crystal & system & theory & remark & result \\
\hline
Mn grain boundary diffusion along the Σ9 (114)[1-10] symmetric tilt boundary in fcc Cu & - & RPBE & the same calculation in r2SCAN missed its lab check & energy of substitutional Mn relative to the lowest-energy Mn configuration there 0.00 eV; relative energy of the substitutional Mn–vacancy pair on Cu sites, referenced to the most stable Mn state there 0.74 eV; Mn interstitial(cy) energy relative to the Mn ground-state configuration there 1.55 eV \\
Mn diffusion along the coincidence interface of Cu(111) with O-terminated α-Al2O3(0001) & matched at 13:4 surface cells, rotated by 13.9°, Al2O3 strained by -4.2% and -4.2% & RPBE & the same calculation in r2SCAN missed its lab check; an idealized interface & energy of substitutional Mn relative to the lowest-energy Mn configuration there 0.26 eV \\
Mn diffusion along the coincidence interface of Cu(111) with two sheets of 2H-MoS2 & commensurate 19:12 interface supercell, rotated 6.6°, MoS$_2$ strained -0.2%/-0.2% & rev-vdW-DF2 & the same calculation in r2SCAN missed its lab check; an idealized interface & energy of substitutional Mn relative to the lowest-energy Mn configuration there 0.00 eV; relative energy of the substitutional Mn–vacancy pair on Cu sites, referenced to the most stable Mn state there 0.43 eV; Mn interstitial(cy) energy relative to the Mn ground-state configuration there 0.95 eV \\